- low cristobalite (silicon dioxide), -1% biaxial strain parallel to (110): hybrid DFT (HSE06) computed band gap 7.44 eV [observed: unstrained SiO2 (amorphous, fused silica): band gap 9.0 eV (298 K)]
- MoNbSi4V2 in Pmm2, no. 25: hybrid DFT (HSE06) computed band gap 0.00 eV
- Br4Cs2I2MgSr in I4/mmm, no. 139: DFT-PBEsol computed band gap 3.68 eV
- AlAuTe2 in I-42d, no. 122: HSEsol computed band gap 1.04 eV
- ordered Ga0.5Al0.5Se in P-6m2, no. 187: DD-RSH-CAM computed band gap 2.27 eV
- Cd4S6SeZn3 in R3m, no. 160, -1% biaxial strain parallel to (0001): hybrid DFT (HSE06) computed band gap 1.68 eV
- GaNbO4 in C2/m, -0.75% biaxial strain in the (001) plane: r2SCAN+D3(BJ)-ATM computed band gap 4.07 eV
- MgPdSi2Sr in I-4m2, no. 119: HISS+SOC computed band gap 0.00 eV
- ordered Ba0.25Sr0.75S in P4/mmm, no. 123: hybrid DFT (HSE06) computed band gap 3.20 eV
- NaTaO3 in R3c: TASK computed band gap 3.97 eV [observed: NaTaO3 (perovskite, Pnma): band gap 4.0 eV (powder, solid-state synthesis at 850 °C)]
- AlIrTiZn in F-43m, no. 216: hybrid DFT (HSE06) computed band gap 0.71 eV
- Mo2O8W in P-3m1, no. 164: hybrid DFT (HSE06) computed band gap 0.00 eV
- CGeSn6 in P3m1, no. 156, +2.4% biaxial strain parallel to (0001): hybrid DFT (HSE06) computed band gap 0.00 eV
- Mg2Sc3Cu in P4/mmm: hybrid DFT (HSE06) computed band gap 0.00 eV
- gittinsite (CaO7Si2Zr): DFT-PBEsol computed band gap 4.82 eV
- S4SnTe in P2/m, no. 10: DD-RSH-CAM computed band gap 1.37 eV
- Ni2CuIn3 in P-3m1: hybrid DFT (HSE06) computed band gap 0.00 eV
- C6NbZr5 in P-3m1, no. 164: hybrid DFT (HSE06) computed band gap 0.00 eV
- Ba2TcH7 in Cm: hybrid DFT (HSE06) computed band gap 2.66 eV
- BeHg4SSe4 in R3m, no. 160: MN15 computed band gap 1.45 eV
- BrClGe in C2/m, no. 12, under 1 GPa: hybrid DFT (HSE06) computed band gap 3.20 eV
- CHf3Pb in Cmcm, no. 63: DFT (LDA) computed band gap 0.00 eV
- ordered Mg0.75Zn0.25Se in I-42m, no. 121: r2SCAN+rVV10+SOC computed band gap 2.79 eV
- SrC2-II in C2/c: sX-LDA computed band gap 2.98 eV